Task: estimate the r2SCAN+rVV10 result for a short-circuited ZrN(110)/Hf0.5Zr0.5O2(001)/ZrN(110) capacitor with a ferroelectric Pca2_1 film (8 cation planes thick, ordered alloy, rock-salt ZrN strained to fit the film, abrupt single-domain model, polarization counted from cubic fluorite) (remark: not checked against measurements; the electrode is strained by up to 6.4%; an electrode reconstructed).
Answer: zero-field out-of-plane polarisation of the structure at the film centre, referenced to the cubic fluorite phase 51.7 μC/cm², mid-film electric displacement 51.0 μC/cm² and perpendicular strain ε⊥ at the centre of the film, measured from bulk with the same in-plane lattice 0.2 %

Q: What does LDA give for Be and Ge co-doped wurtzite GaN (12.5% and 12.5% of cation sites, respectively) (stress-free, one quasi-random Ga36Be6Ge6N48 cell) (remark: not checked against measurements)?
A: The a-axis length is 3.105 angstrom and the unit-cell parameter c is 5.062 angstrom.

Task: estimate the r2SCAN result for an O atom (bonded to 1 Ga and 3 Zn; 3.21 Å from the defect) at an O vacancy (charge +2; the missing O was bonded to 1 Ga and 2 Zn; nearest metals Zn at 2.0 Å, Zn at 2.7 Å, Ga at 2.7 Å, Zn at 2.8 Å and Zn at 3.0 Å) in amorphous Ga-Zn oxide (Ga:Zn = 1:5) (remark: not checked against measurements; a learned potential made the glass; includes a lasting rearrangement of the glass; without the cell's charged background, about 0.2 eV higher per unit of positive charge; with the core hole its sign may differ).
Answer: O 1s BE shift (initial state only) vs. mean O BE of the defect-free film 0.06 eV and initial-state contribution to the O 1s binding energy shift, referenced to the same atom with no defect present 0.12 eV

Task: estimate the ωB97X-D3(BJ) result for the product complex of the gas-phase protolysis Cu(hfac)(cod) + HI → Cu(cod)I + Hhfac (singlet; Hhfac: hexafluoroacetylacetone (enol), cod: 1,5-cyclooctadiene, hfac: hexafluoroacetylacetonate).
Answer: separation of the hydrogen and oxygen atoms between which the reaction forms a bond 0.99 angstrom and Mayer bond order of the H–O bond formed in the reaction 0.84

Q: What does r2SCAN ΔSCF on r2SCAN+rVV10 geometries give for a surface Ge atom (bonded to 3 Ge, and to C of the adsorbate; 0.4 Å below the adsorbate-free surface's top heavy atom) beside reacted GaEt3 (split into C4H10Ga (on Ge) and C2H5 (on Ge)) on bare Ge(100), with buckled dimers (p(2×2)) (coverage 0.78 per nm²) (remark: its lab check passed, but had no case like this; a 3p hole stands in for the 3d one; other products may be lower)?
A: The BE(Ge 3d5/2) relative to E_vac of the surface prior to adsorption (single-line experimental calibration) is 33.78 eV, the germanium 3d5/2 core-electron binding energy shift (ΔCEBE) from the same level in the substrate is -0.02 eV, the initial-state contribution to the Ge 3d5/2 core-level shift relative to the substrate peak is -0.15 eV and the final-state contribution to the Ge 3d5/2 core-level shift relative to the substrate peak is 0.13 eV.

Q: What does r2SCAN+rVV10 give for wurtzite AlN doped with Si (6.25% of cation sites), charge-compensated by cation vacancies (2.08% of cation sites) ((0001) film at 0% biaxial strain, one quasi-random Al44Si3N48 cell, uniform polarization reversal through the layered hexagonal structure)?
A: The mean anion displacement relative to the cations is 1.180 angstrom and the effective charge of an anion over its travel is -2.98 e.

Task: estimate the HSE06 result for Ca on the Ga site paired with Fe on the Ga site in wurtzite GaN (charge -1, spin 5/2, about Cs symmetry, nucleus: Ca with 4 N at 2.22 to 2.24 Å, part of the defect, 3.17 Å from the atom with the most spin) (remark: the isotropic part lacks core polarization).
Answer: ⁴³Ca Fermi-contact hyperfine constant -0.55 MHz and anisotropic ⁴³Ca hyperfine constant b (A∥ = a + 2b) -0.17 MHz

Task: estimate the LDA result for a bilayer of ZrSSe (S-Zr-Se from the bottom) in AbC BaC stacking (sites lettered from the bottom, anions in capitals) (remark: not checked against measurements).
Answer: absolute VBM position (referenced to the vacuum above) -5.942 eV and conduction band minimum relative to the top vacuum level -5.582 eV

Q: What does DLPNO-CCSD(T)/CBS//B3LYP-D4 plus ωB97M-V/SMD solvation give for H2O + Si(SiH3)3(NHSiH3) → SiH3(NH2) + Si(OH)(SiH3)3 (in water) (undissociated molecules at 1 mol/L in pure water, no explicit solvent) (remark: checked against only a few measurements)?
A: The Gibbs free energy of reaction at 25 °C is -23.5 kJ mol⁻¹.

Q: What does PBEsol ΔSCF on r2SCAN+rVV10 geometries give for a C atom (in CH3; bonded to 3 H, and to 3 Ta of the surface) of reacted SiMe3Cl (split into C2H6Si (on Ta), CH3 (on Ta) and Cl (on Ta)) on bare θ-TaN(0001), ending in Ta (coverage 1.12 per nm²) (remark: its lab check passed, but had no case like this; the surface is metastable, as it has a lower form; other products may be lower)?
A: The BE(C 1s) relative to the Fermi edge with single-line experimental calibration is 284.46 eV.

Task: estimate the rev-vdW-DF2 result for breakdown of Hf(HI)(NH)I2 already adsorbed on Hf/N-terminated HfN(100) into Hf(NH)I2* and HI* (remark: this method missed its lab check; freeing the products takes more than this barrier; a reactant or product has no intact minimum).
Answer: energy barrier for the surface reaction from the adsorbed initial state 0.19 eV

Task: estimate the harmonic transition-state theory on rev-vdW-DF2 result for the reaction Ir(EtCp)(CO)2* → Ir(EtCp)(CO)* + CO* on Ir(111) (remark: this method missed its lab check on barriers; an adsorbate's ring lies on the surface, and has nearly left its metal).
Answer: decadic logarithm of the forward rate coefficient in s⁻¹ at 200 °C 10.5, decadic logarithm of the forward rate coefficient in s⁻¹ at 300 °C 10.9 and decadic logarithm of the forward rate coefficient in s⁻¹ at 400 °C 11.3

Task: estimate the PBEsol ΔSCF on r2SCAN+rVV10 geometries result for an O atom (in HO2; bonded to O, and to 2 In of the surface) of the adsorbed product of the step OH* + H2O2 → OOH* + H2O on OH-terminated bixbyite In2O3(111) with a bridging OH density of 3.4 nm⁻² (coverage 0.56 per nm²) (remark: not checked against measurements; the product may have lower forms; less sure, as electrons probably drifted into a level that the hole pulls down).
Answer: O 1s binding energy shift relative to the O atom bonded to H and O in gas-phase H2O2 -4.63 eV

Task: estimate the RPBE//r2SCAN+rVV10 result for the reaction O-H* + B(NMe2)3 → O-B(NMe2)2* + HNMe2 (first ligand exchange) on α-cristobalite SiO2(101) with 4.9 single silanols per nm² (1.63 nm² cell) (remark: r2SCAN+rVV10 missed its lab check on barriers; a lower path may exist).
Answer: barrier height ΔE‡ referenced to the adsorbed reactant state 0.72 eV, saddle-point energy relative to the reactant asymptote 1.09 eV, Ea,rev (from adsorbed products) 0.30 eV and overall activation energy (maximum energy increase from any state to any later state, including desorption) 1.09 eV

Q: What does G0W0@ωB97X-D3(BJ)//ωB97X-D3(BJ) give for gaseous BMeBr (name: bromo(methyl)boron) (remark: not checked against measurements)?
A: The binding energy of occupied level 1 counted down from the HOMO, degenerate levels counted once is 8.2 eV, the binding energy of occupied level 2 counted down from the HOMO, degenerate levels counted once is 11.2 eV, the binding energy of occupied level 3 counted down from the HOMO, degenerate levels counted once is 11.6 eV, the binding energy of occupied level 4 counted down from the HOMO, degenerate levels counted once is 11.6 eV, the binding energy of occupied level 5 counted down from the HOMO, degenerate levels counted once is 12.9 eV and the binding energy of occupied level 6 counted down from the HOMO, degenerate levels counted once is 13.3 eV.

Q: What does harmonic transition-state theory on RPBE//rev-vdW-DF2 give for the reaction AlCpI2* → AlCpI* + I* on Al/Ir-terminated IrAl(110) (remark: an adsorbate's ring lies on the surface, and has nearly left its metal; no saddle was found on the path)?
A: The decadic logarithm of the forward rate coefficient in s⁻¹ at 200 °C is 8.3, the decadic logarithm of the forward rate coefficient in s⁻¹ at 300 °C is 9.3, the decadic logarithm of the forward rate coefficient in s⁻¹ at 400 °C is 10.0 and the common logarithm of the rate constant of the back reaction in s⁻¹ per site, at 300 °C and unit coverages is 4.8.

Task: estimate the B2GP-PLYP-D3(BJ)//ωB97X-D3(BJ) result for the gas-phase dissociative electron attachment e⁻ + La(NEtMe)2(OH) → La(NEtMe)2⁻ + OH (remark: not checked against measurements).
Answer: thermodynamic threshold (T = 0 K) 4.67 eV

Task: estimate the r2SCAN result for an In atom (bonded to 6 O at 2.07 to 2.37 Å) in amorphous indium-gallium oxide (2:1 In:Ga) (defect-free, quenched sample 8) (remark: such values missed their lab check, which had only other elements; a learned potential made the glass).
Answer: ¹¹⁵In quadrupole coupling C_Q (eQV_zz/h) -199 MHz and quadrupolar asymmetry parameter ηQ 0.29

Q: What does ωB97X-D3(BJ) give for gaseous ScCl3(PMe3)⁻ (doublet, anion of: trichloro(trimethylphosphine)scandium)?
A: The Hirshfeld atomic charge of Sc is 0.14 e, the lowest Cl Hirshfeld atomic charge is -0.42 e, the highest q_Hirshfeld among the Cl atoms is -0.39 e, the Hirshfeld fragment charge of PMe3 is 0.05 e, the Sc Hirshfeld spin population is 0.81 and the minimum Hirshfeld atomic spin population ρs(Cl) is 0.02.

Q: What does rev-vdW-DF2//r2SCAN+rVV10 give for atomic N adsorbed on fluorinated hexagonal La2O3(0001), with 15.0 F per nm² (coverage 0.83 per nm²) (remark: not checked against measurements; one of several forms of this termination; the surface is metastable, as it has a lower form; a bond of the surface opens)?
A: The adsorption energy (negative if bound) is -2.29 eV and the adsorption energy with respect to 1/2 N2(g) is 2.87 eV.

Q: What does r2SCAN give for an O atom (bonded to 1 In and 2 Ga; 2.81 Å from the defect) at an O vacancy with one H 2.3 Å away (charge -1; as H on metal; the missing O was bonded to 1 In and 3 Ga; the metals nearest to the vacant site are Ga at 1.6 Å, Ga at 1.7 Å, Ga at 2.3 Å, In at 2.7 Å and Ga at 3.3 Å) in amorphous indium-gallium oxide (1:2 In:Ga) (remark: not checked against measurements; a learned potential made the glass; metals trap two of the electrons, and in HSE06 such forms are almost never as stable as charge +1; without the cell's charged background, about 0.2 eV higher per unit of positive charge; with the core hole its sign may differ)?
A: The O 1s BE shift (initial state only) vs. mean O BE of the defect-free film is 0.42 eV and the initial-state contribution to the O 1s binding energy shift, referenced to the same atom with no defect present is 0.27 eV.

Task: estimate the PBEsol result for V at the coincidence interface of Cu(111) with Ta-terminated WC-type TaN(0001) (one solute atom per 0.66 nm², matched at 4:3 surface cells, rotated by 30°, TaN strained by -0.6% and -0.6%) (remark: the same calculation in r2SCAN missed its lab check; an idealized interface, with no sites tried inside the TaN; the conductor would break within itself first).
Answer: change in ideal work of separation per segregant atom, Rice-Wang thermodynamic model, segregant on the TaN fracture surface (negative if embrittling) 0.57 eV

Task: estimate the r2SCAN result for an extra Ir atom in amorphous Y2Si2O7 (charge +2, Fermi level at mid-gap, mean over cells' lowest sites) (remark: not checked against measurements; a learned potential made the glass; the glass settled further in some cells).
Answer: E_sol vs. bulk Ir 4.03 eV and solution energy with a gas-phase Ir atom as reference -3.07 eV

Q: What does RPBE on rescaled r2SCAN geometries give for C trapped at a vacancy of Al in PtAl2 (Fm-3m) (C next to 4 Al and 1 Pt, host Pt displaced off the lattice sites) (remark: not checked against measurements; the lowest interstitial has a host atom off its site, which may take a high barrier to reach; in the undisturbed crystal it would dissolve less, bind to vacancies more strongly and perhaps move faster)?
A: The binding energy of interstitial carbon to the vacancy excluding ZPE (positive for attraction) is 0.56 eV and the C–vacancy binding energy (relative to interstitial C, positive for attraction, with r2SCAN ZPE correction) is 0.55 eV.